Within harmonic transition-state theory on rev-vdW-DF2, Rh(acac)3* + O* → Rh(CH₃C(O)CHC(CH₂)O)(acac)2* + OH* on Rh(100) (acac: acetylacetonate) (remark: this method missed its lab check on barriers) is found to have a log10 k_fwd (s⁻¹ per site, unit coverages) at 200 °C of 4.3, a log10 k_fwd (s⁻¹ per site, unit coverages) at 300 °C of 5.8, a log10 k_fwd (s⁻¹ per site, unit coverages) at 400 °C of 6.8 and a log10 of the reverse rate coefficient in s⁻¹ per surface site at 300 °C, for unit coverages of the reacting species of -10.2.
ligand dissociation (Al(N(CH₃)₂)3F* → Al(N(CH₃)₂)2F* + N(CH₃)₂*) on the Al/Ru termination of RuAl(110) was studied in harmonic transition-state theory on rev-vdW-DF2 (remark: this method missed its lab check on barriers), where its log10 kf(200 °C) in s⁻¹ equals 10.1, its log10 kf(300 °C) in s⁻¹ equals 10.5, its log10 kf(400 °C) in s⁻¹ equals 10.8 and its log10 of the reverse rate coefficient in s⁻¹ per surface site at 300 °C, for unit coverages of the reacting species equals 6.0.
Within harmonic transition-state theory on RPBE//rev-vdW-DF2, CH₃OH(ads) → CH₃O(ads) + H(ads) on acetylacetonate-covered Mo(321) (1.8 ligands/nm²) (1.67 nm² cell, acac: acetylacetonate) (remark: the layer has a lower arrangement that the search missed) is found to have a log10 kf(200 °C) in s⁻¹ of 3.6, a log10 kf(300 °C) in s⁻¹ of 5.2, a log10 kf(400 °C) in s⁻¹ of 6.4 and a log10 of the reverse rate coefficient in s⁻¹ per surface site at 300 °C, for unit coverages of the reacting species of -7.0.
Within harmonic transition-state theory on optB88-vdW//rev-vdW-DF2, the reaction SiF4* → SiF3* + F* on Ir(100) (remark: the same calculation in rev-vdW-DF2 missed its lab check on barriers) is found to have a log10 kf(200 °C) in s⁻¹ of 3.0, a log10 kf(300 °C) in s⁻¹ of 4.5, a log10 kf(400 °C) in s⁻¹ of 5.6, a log10 of the reverse rate coefficient in s⁻¹ per surface site at 300 °C, for unit coverages of the reacting species of 6.5 and a log₁₀ of the surface reaction probability per collision from the gas phase at 300 °C of -8.0.
the reaction CH2CN* → CHCN* + H* on Al-terminated NiAl(100) was studied in harmonic transition-state theory on r²SCAN+rVV10//rev-vdW-DF2 (remark: the same calculation in rev-vdW-DF2 missed its lab check on barriers), where its log10 kf(200 °C) in s⁻¹ equals -2.7, its log10 kf(300 °C) in s⁻¹ equals 0.2, its log10 kf(400 °C) in s⁻¹ equals 2.2 and its log10 of the reverse rate coefficient in s⁻¹ per surface site at 300 °C, for unit coverages of the reacting species equals -0.1.
the reaction Me-amd* → CH3NC(CH3)NCH2* + H* on Ru(10-15) precovered with 17.7 Si per nm² (1.35 nm² cell, Me-amd: N,N'-dimethylacetamidinate) was studied in harmonic transition-state theory on r²SCAN+rVV10//rev-vdW-DF2 (remark: the same calculation in rev-vdW-DF2 missed its lab check on clean surfaces' barriers; the surface itself rearranges; the layer rearranges into a lower form than its reference; the layer is metastable; a lower path, on which other bonds change too, may exist), where its log10 kf(200 °C) in s⁻¹ equals -3.6, its log10 kf(300 °C) in s⁻¹ equals -0.7 and its log10 kf(400 °C) in s⁻¹ equals 1.3.
Within harmonic transition-state theory on optB88-vdW//rev-vdW-DF2, the reaction Cu(Me-amd)* → Cu(CH3NC(CH3)NCH2)* + H* on Al-terminated θ-CuAl2(001) precovered with 15.7 Al per nm² (1.46 nm² cell, Me-amd: N,N'-dimethylacetamidinate) (remark: the same calculation in rev-vdW-DF2 missed its lab check on clean surfaces' barriers; the surface itself rearranges; an adsorbed state may be short-lived; no saddle was found on the path; may be too fast, as any rise to the separated fragments isn't counted) is found to have a log10 kf(200 °C) in s⁻¹ of -0.9, a log10 kf(300 °C) in s⁻¹ of 1.6 and a log10 kf(400 °C) in s⁻¹ of 3.4.
Within harmonic transition-state theory on r²SCAN+rVV10//rev-vdW-DF2, the reaction Si2H6* + F* → SiH3SiH2* + HF* on Si-terminated HfSi(210) (axes b < c < a) (remark: the same calculation in rev-vdW-DF2 missed its lab check on barriers; an adsorbate has partly split; only an estimate, as no saddle converged) is found to have a log10 k_fwd (s⁻¹ per site, unit coverages) at 200 °C of -3.5, a log10 k_fwd (s⁻¹ per site, unit coverages) at 300 °C of -0.6, a log10 k_fwd (s⁻¹ per site, unit coverages) at 400 °C of 1.4 and a log10 of the reverse rate coefficient in s⁻¹ per surface site at 300 °C, for unit coverages of the reacting species of 8.9.